DFT results

We ran r²SCAN on Mn2Rh (Cmcm) and found that its formation energy per atom is -0.39 eV/atom.
We ran HSE on NaSi2N3 (Cmc21) and found that its theoretical band gap is 5.76 eV.